First-principles data

inverse spinel FeGa2O4 (Imma, No. 74) | Boltzmann equation in r²SCAN+U (remark: without scattering by spins) | κL,max/κL,min at 300 K from the r²SCAN+U phonon BTE: 1.05 | smallest principal value of the lattice thermal conductivity tensor at 300 K from the Boltzmann transport equation with r²SCAN+U: 21.07 W/mK | Tr(κph)/3 at 300 K from the phonon Boltzmann equation at the r2SCAN+U level: 21.49 W/mK | mean phonon thermal conductivity κph at 300 K and 50 nm grain size calculated using r2SCAN with a Hubbard U correction: 8.1 W/mK
PbCr2SeO8 (Cmmm, No. 65) | Boltzmann equation in r²SCAN+U (remark: without scattering by spins) | κL,max/κL,min at 300 K from the r²SCAN+U phonon BTE: 1.51 | smallest principal value of the lattice thermal conductivity tensor at 300 K from the Boltzmann transport equation with r²SCAN+U: 11.79 W/mK | average κ_lat (r2SCAN+U, 300 K): 14.8 W/mK
Li2Ni2GaAlO6 (C2, No. 5) | Boltzmann equation in r²SCAN+U (remark: without scattering by spins) | κL,max/κL,min at 300 K from the r²SCAN+U phonon BTE: 1.26 | smallest principal value of the lattice thermal conductivity tensor at 300 K from the Boltzmann transport equation with r²SCAN+U: 8.19 W/mK | Tr(κph)/3 at 300 K from the phonon Boltzmann equation at the r2SCAN+U level: 9.29 W/mK
BaHo2NiO5 (Immm, No. 71) | Boltzmann equation in r²SCAN+U (remark: without scattering by spins) | κL,max/κL,min at 300 K from the r²SCAN+U phonon BTE: 1.45 | smallest principal value of the lattice thermal conductivity tensor at 300 K from the Boltzmann transport equation with r²SCAN+U: 2.78 W/mK | average κ_lat (r2SCAN+U, 300 K): 3.50 W/mK
Ni2Mn3O8 (C2/m, No. 12) | Boltzmann equation in r²SCAN+U (remark: without scattering by spins) | κL,max/κL,min at 300 K from the r²SCAN+U phonon BTE: 1.98 | smallest principal value of the lattice thermal conductivity tensor at 300 K from the Boltzmann transport equation with r²SCAN+U: 17.15 W/mK | average κ_lat (r2SCAN+U, 300 K): 27.8 W/mK
LiNiSnO4 (Imma, No. 74) | Boltzmann equation in r²SCAN+U (remark: without scattering by spins) | κL,max/κL,min at 300 K from the r²SCAN+U phonon BTE: 1.32 | smallest principal value of the lattice thermal conductivity tensor at 300 K from the Boltzmann transport equation with r²SCAN+U: 8.93 W/mK | Tr(κph)/3 at 300 K from the phonon Boltzmann equation at the r2SCAN+U level: 10.16 W/mK | mean phonon thermal conductivity κph at 300 K and 20 nm grain size calculated using r2SCAN with a Hubbard U correction: 3.92 W/mK
double perovskite Ba2MnMoO6 | Boltzmann equation in r²SCAN+U (remark: without scattering by spins) | κL,max/κL,min at 300 K from the r²SCAN+U phonon BTE: 1.00 | smallest principal value of the lattice thermal conductivity tensor at 300 K from the Boltzmann transport equation with r²SCAN+U: 3.65 W/mK | Tr(κph)/3 at 300 K from the phonon Boltzmann equation at the r2SCAN+U level: 3.65 W/mK | mean phonon thermal conductivity κph at 300 K and 50 nm grain size calculated using r2SCAN with a Hubbard U correction: 2.7 W/mK
alpha-copper gallium oxide | Boltzmann equation in r²SCAN+U | κL,max/κL,min at 300 K from the r²SCAN+U phonon BTE: 1.70 | smallest principal value of the lattice thermal conductivity tensor at 300 K from the Boltzmann transport equation with r²SCAN+U: 23.45 W/mK | average frequency-normalised phonon broadening at 300 K at the r2SCAN+U level: 1.9 % | Tr(κph)/3 at 300 K from the phonon Boltzmann equation at the r2SCAN+U level: 28.96 W/mK
Li2CuW2O8 (P-1) | Boltzmann equation in r²SCAN+U (remark: without scattering by spins) | κL,max/κL,min at 300 K from the r²SCAN+U phonon BTE: 1.93 | smallest principal value of the lattice thermal conductivity tensor at 300 K from the Boltzmann transport equation with r²SCAN+U: 3.22 W/mK | Tr(κph)/3 at 300 K from the phonon Boltzmann equation at the r2SCAN+U level: 4.69 W/mK | mean phonon thermal conductivity κph at 300 K and 50 nm grain size calculated using r2SCAN with a Hubbard U correction: 2.9 W/mK
PtVO4 (I41md, No. 109) | Boltzmann equation in r²SCAN+U (remark: without scattering by spins) | κL,max/κL,min at 300 K from the r²SCAN+U phonon BTE: 1.53 | smallest principal value of the lattice thermal conductivity tensor at 300 K from the Boltzmann transport equation with r²SCAN+U: 22.51 W/mK | average κ_lat (r2SCAN+U, 300 K): 26.5 W/mK
Cu2CoO4 (Fd-3m, No. 227) | Boltzmann equation in r²SCAN+U (remark: without scattering by electrons or spins) | κL,max/κL,min at 300 K from the r²SCAN+U phonon BTE: 1.00 | smallest principal value of the lattice thermal conductivity tensor at 300 K from the Boltzmann transport equation with r²SCAN+U: 40.13 W/mK | Tr(κph)/3 at 300 K from the phonon Boltzmann equation at the r2SCAN+U level: 40.13 W/mK | mean phonon thermal conductivity κph at 300 K and 50 nm grain size calculated using r2SCAN with a Hubbard U correction: 11.7 W/mK
CuMn2(PO4)2 (P-1, No. 2) | Boltzmann equation in r²SCAN+U (remark: without scattering by spins) | κL,max/κL,min at 300 K from the r²SCAN+U phonon BTE: 1.52 | smallest principal value of the lattice thermal conductivity tensor at 300 K from the Boltzmann transport equation with r²SCAN+U: 5.50 W/mK | average κ_lat (r2SCAN+U, 300 K): 6.95 W/mK
Mn3V2O8 (Cmce) | Boltzmann equation in r²SCAN+U (remark: without scattering by spins) | κL,max/κL,min at 300 K from the r²SCAN+U phonon BTE: 1.23 | smallest principal value of the lattice thermal conductivity tensor at 300 K from the Boltzmann transport equation with r²SCAN+U: 3.68 W/mK | average κ_lat (r2SCAN+U, 300 K): 4.10 W/mK
paramelaconite (Cu4O3) | Boltzmann equation in r²SCAN+U (remark: without scattering by spins) | κL,max/κL,min at 300 K from the r²SCAN+U phonon BTE: 1.36 | smallest principal value of the lattice thermal conductivity tensor at 300 K from the Boltzmann transport equation with r²SCAN+U: 12.51 W/mK | average κ_lat (r2SCAN+U, 300 K): 15.49 W/mK
Zn3MnFe8O16 (P-4m2) | Boltzmann equation in r²SCAN+U (remark: without scattering by spins) | κL,max/κL,min at 300 K from the r²SCAN+U phonon BTE: 1.01 | smallest principal value of the lattice thermal conductivity tensor at 300 K from the Boltzmann transport equation with r²SCAN+U: 18.04 W/mK | average κ_lat (r2SCAN+U, 300 K): 18.1 W/mK
Zn2VO4 (Imma, No. 74) | Boltzmann equation in r²SCAN+U (remark: without scattering by spins) | κL,max/κL,min at 300 K from the r²SCAN+U phonon BTE: 1.51 | smallest principal value of the lattice thermal conductivity tensor at 300 K from the Boltzmann transport equation with r²SCAN+U: 5.75 W/mK | Tr(κph)/3 at 300 K from the phonon Boltzmann equation at the r2SCAN+U level: 6.83 W/mK | mean phonon thermal conductivity κph at 300 K and 50 nm grain size calculated using r2SCAN with a Hubbard U correction: 3.8 W/mK
NiMn2V3(PO4)6 (R3, No. 146) | Boltzmann equation in r²SCAN+U (remark: without scattering by spins) | κL,max/κL,min at 300 K from the r²SCAN+U phonon BTE: 1.03 | smallest principal value of the lattice thermal conductivity tensor at 300 K from the Boltzmann transport equation with r²SCAN+U: 2.51 W/mK | average κ_lat (r2SCAN+U, 300 K): 2.55 W/mK
CuHgMn2O6 (C2/m) | Boltzmann equation in r²SCAN+U (remark: without scattering by spins) | κL,max/κL,min at 300 K from the r²SCAN+U phonon BTE: 5.55 | smallest principal value of the lattice thermal conductivity tensor at 300 K from the Boltzmann transport equation with r²SCAN+U: 7.77 W/mK | average κ_lat (r2SCAN+U, 300 K): 24.55 W/mK
SrNi2F6 (P-31m, No. 162) | Boltzmann equation in r²SCAN+U (remark: without scattering by spins) | κL,max/κL,min at 300 K from the r²SCAN+U phonon BTE: 1.31 | smallest principal value of the lattice thermal conductivity tensor at 300 K from the Boltzmann transport equation with r²SCAN+U: 3.62 W/mK | Tr(κph)/3 at 300 K from the phonon Boltzmann equation at the r2SCAN+U level: 4.37 W/mK
double perovskite strontium nickel molybdate (I4/m, No. 87) | Boltzmann equation in r²SCAN+U (remark: without scattering by spins) | κL,max/κL,min at 300 K from the r²SCAN+U phonon BTE: 1.16 | smallest principal value of the lattice thermal conductivity tensor at 300 K from the Boltzmann transport equation with r²SCAN+U: 2.43 W/mK | Tr(κph)/3 at 300 K from the phonon Boltzmann equation at the r2SCAN+U level: 2.56 W/mK
MgNiAs2O7 (P21/c) | Boltzmann equation in r²SCAN+U (remark: without scattering by spins) | κL,max/κL,min at 300 K from the r²SCAN+U phonon BTE: 1.46 | lattice thermal conductivity along the least conductive direction at 300 K (r2SCAN+U): 2.86 W/mK | Tr(κph)/3 at 300 K from the phonon Boltzmann equation at the r2SCAN+U level: 3.50 W/mK
SrMgCr(PO4)2 (P-1, No. 2) | Boltzmann equation in r²SCAN+U (remark: without scattering by spins) | κL,max/κL,min at 300 K from the r²SCAN+U phonon BTE: 1.66 | smallest principal value of the lattice thermal conductivity tensor at 300 K from the Boltzmann transport equation with r²SCAN+U: 1.43 W/mK | average κ_lat (r2SCAN+U, 300 K): 1.90 W/mK
CuAu2RuO4 (P2/m, No. 10) | Boltzmann equation in r²SCAN+U (remark: without scattering by electrons or spins; metallic, and in good metals electrons carry most of the heat; the lattice part leaves out scattering by electrons, so may be too high) | κL,max/κL,min at 300 K from the r²SCAN+U phonon BTE: 2.59 | smallest principal value of the lattice thermal conductivity tensor at 300 K from the Boltzmann transport equation with r²SCAN+U: 3.90 W/mK | average κ_lat (r2SCAN+U, 300 K): 6.84 W/mK
Mg3VO4 (P2/c, No. 13) | Boltzmann equation in r²SCAN+U (remark: without scattering by spins) | κL,max/κL,min at 300 K from the r²SCAN+U phonon BTE: 1.34 | lattice thermal conductivity along the least conductive direction at 300 K (r2SCAN+U): 19.6 W/mK | Tr(κph)/3 at 300 K from the phonon Boltzmann equation at the r2SCAN+U level: 23.22 W/mK